Calculated properties

DFT-PBEsol predicts that the band of the umbrella of CH3 bonded to Si (3 modes per cell) at the reacting site before the step O-SiMe3* + Al2Me6 → O-Al2Me5* + SiMe4 (earlier: SiMe3(NMe2) binds at O-H and loses NMe2 as HNMe2) on (101) surface of α-cristobalite SiO2 with 4.9 Q³ silanols/nm² (lateral cell size 1.6 nm²) (remark: not checked against measurements) has an infrared intensity per cell for polarization perpendicular to the surface of 24 km/mol.